DFT results

| crystal | symmetry | system | method | remark | lowest Γ-point phonon frequency excluding acoustic modes (imaginary reported as negative) [1/cm] |
|---|---|---|---|---|---|
| Ti2Ag | I4/mmm, No. 139 | -1% uniaxial strain along [100] | DFT (PBEsol) | - | 129.8 |
| PbCr2O6 | P-31m, No. 162 | - | DFT (PBEsol) | - | -116.7 |
| CoPdCu2N | P4/mmm, No. 123 | -4.5% biaxial strain in the (001) plane | PET-OMat-S (machine-learned potential) | - | 137.3 |
| Au2GeSSe2 | Cmc21 | - | PET-OMat-S (machine-learned potential) | doubtful: it relaxed to a cell whose proportions differ from the given one's by over 8% | 25.80 |